Calculated properties

## LiMg4Zn2AlTe8 in I-4m2, tetragonal
r2SCAN results
modulus of rigidity: 15 GPa
Young's modulus E: 40 GPa